DFT results

According to DFT-LDA, FeAu5 (Cmmm) (on the lattice of PdAu5) has a net magnetization of 0.52 Bohr magnetons per atom. According to HSE, ordered Zr0.5Ti0.5Cu2In (P4/mmm) (remark: without LO-TO splitting) has an ω_max(Γ) of 235 cm^-1. At the HSE level, ZnGaAlS2O2 (C2) shows a calculated band gap of 2.51 eV. At the optPBE-vdW level, BeAu2SiSe4 (I-42m) shows a highest phonon frequency at q = 0 for the cell used in the calculation of 478.1 cm^-1. According to HSE, CuAt (F-43m) has a formation energy of -0.48 eV/atom. According to rMS-RPBEl, CaCu2GaSi (I4mm) (on the lattice of CaRh2GaSi) has a N(E) within ~0.2 eV of EF of 0.413 states/eV per atom. According to r²SCAN, SbSO (I4/mmm) (-1% uniaxial strain along [110]) (remark: without LO-TO splitting) has an ω_max(Γ) of 522 cm^-1. At the GGA-PBEsol level, ordered Fr3SeI0.5Br0.5 (P-6m2) shows a formation energy of -1.14 eV/atom. At the PET-OMat-S (machine-learned potential) level, c-zirconium(IV) nitride shows a minimum optical phonon frequency ω_min at the Γ point (imaginary modes negative) of 120.7 cm^-1. At the PBEsol+U level, Gd4O4SeS (C2/m) shows a maximum local spin moment of 6.852 μB. At the WC level, Ca2AsF (Pmmn) shows a formation energy of -2.35 eV/atom. At the PET-OMat-S (machine-learned potential) level, SrMgZnGa2 (I-4m2) shows an incompressibility of 41 GPa.